Calculated properties

We ran DFT-HSE06 on V_In–N_P in zinc-blende indium(III) phosphide (charge -2, spin 1/2, about Cs symmetry, nucleus: P with 4 In at 2.56 to 2.58 Å, 4.06 Å from the atom with the most spin, mean of 2 alike) (remark: the isotropic part lacks core polarization) and found that its isotropic ³¹P hyperfine coupling a is 35.9 MHz and its axial ³¹P hyperfine coupling b (A∥ = a + 2b) is 14.6 MHz.
We ran DFT-r2SCAN on an O atom (bonded to 4 In; 3.92 Å from the defect) (the lower in shift of 2 such) at two interstitial H from a split H2 (charge 0; as one H on metal and a hydroxyl; the metals nearest to either H are In at 1.8 Å, In at 2.6 Å, In at 2.6 Å, In at 2.6 Å and In at 2.7 Å) in amorphous multicomponent oxide with In, Ga and Zn cations in a mole ratio of 4:1:1 (remark: not checked against measurements; a learned potential made the glass; with the core hole its sign may differ) and found that its initial-state O 1s binding-energy shift (relative to its element's mean in the defect-free film) is -0.14 eV and its initial-state O 1s binding-energy shift (relative to the same atom without the defect) is 0.17 eV.
When the reaction Si-O + H2 → Si-H + H-O of one molecule with one Si-O bond in amorphous phase of Zn2SiO4 (at one 1.68 Å bond picked as typical, with the attacked Si bonded to 4 O, and the leaving O to 1 Si and 3 Zn at angles of 87°, 108° and 108° to the bond, with the molecule beside it, before it reacts) is calculated with r2SCAN+rVV10 (remark: a learned potential made the glass), the distance from the attacked Si to the leaving O is 1.67 Å, the distance from the attacked Si to the molecule's attacking H is 3.50 Å, the distance from the molecule's attacking H to the transferred H is 0.76 Å and the distance from the leaving O to the transferred H is 2.49 Å.
We ran DFT-r2SCAN on C-segregated Ru(0001)/α-quartz SiO2(0001) coincidence interface, O-terminated (most favourable interstitial site, a single solute atom per 0.82 nm², 13:4 in-plane cell ratio, misoriented by 13.9°, SiO2 strained -0.9%/-0.9%) (remark: not checked against measurements; an idealized interface, with no sites tried inside the SiO2) and found that its segregation energy from an interstitial site in bulk Ru (negative if bound) is -1.44 eV.
We ran RPBE//r2SCAN+rVV10 on the etch step (*O)2Si(OH)2 + HF(g) + MeOH(g) → (*O)2SiF(OH) + CH3OH(g) + H2O(g) (HF replacing OH, with MeOH as the proton's relay) on α-quartz SiO2(0001) with 9.7 OH per nm², all in geminal Si(OH)2 pairs (periodic surface cell, 1.44 nm² in area) (remark: r2SCAN+rVV10 missed its lab check on barriers) and found that its activation barrier (from the adsorbed state) is 1.08 eV, its transition-state energy (relative to the separated reactants) is 0.59 eV, its reverse barrier (from the adsorbed products) is 1.12 eV and its overall barrier (largest rise from any state to a later one, desorption included) is 1.08 eV.
When an N atom (in C6H18HfN3; bonded to 2 C and Hf, and to W of the surface) of the adsorbed product of the step Hf(NMe2)4 → Hf(NMe2)3* + NMe2* on W(110)-(2×1)-O (θ = 1/2, 3-fold hollow sites) (surface coverage 0.88 nm⁻²) is calculated with r2SCAN ΔSCF on r2SCAN+rVV10 geometries (remark: not checked against measurements; the product may have lower forms), the core-level N 1s binding-energy shift (relative to N bonded to 2 C and Hf in gaseous Hf(NMe2)4, after adding the adsorbate-free surface's work function) is 0.43 eV, the initial-state part of the N 1s shift (relative to N bonded to 2 C and Hf in gaseous Hf(NMe2)4, after adding the adsorbate-free surface's work function) is 2.65 eV and the final-state (screening) part of the N 1s shift (relative to N bonded to 2 C and Hf in gaseous Hf(NMe2)4, after adding the adsorbate-free surface's work function) is -2.22 eV.
When adsorbed HCl on Si-terminated CoSi2(111) carrying 5.4 pre-adsorbed N per nm² (slab area 1.12 × 10⁻¹⁴ cm² per cell) is calculated with rev-vdW-DF2 (remark: this method missed its lab check on clean surfaces; the surface itself rearranges; the layer rearranges into a lower form than its reference; an adsorbed state may be short-lived; only a state on top of the layer, and a chemisorbed one may have been missed; may include a further rebuilding of the surface; the layer is metastable), the adsorption energy (negative if bound) is -0.23 eV.
We ran transition-state theory with Eckart tunneling on r2SCAN-D4//ωB97X-D3(BJ) on the homogeneous gas-phase protolytic reaction between BCl2NH2 and NH3 producing BCl(NH2)2 and HCl (remark: the same calculation in ωB97M-V missed its lab check on rates) and found that its log10 of the rate constant in cm³ molecule⁻¹ s⁻¹ (100 °C, high-pressure limit) is -17.3, its log10 of the rate constant in cm³ molecule⁻¹ s⁻¹ (200 °C, high-pressure limit) is -16.4, its log10 of the rate constant in cm³ molecule⁻¹ s⁻¹ (300 °C, high-pressure limit) is -15.8 and its log10 of the rate constant in cm³ molecule⁻¹ s⁻¹ (400 °C, high-pressure limit) is -15.3.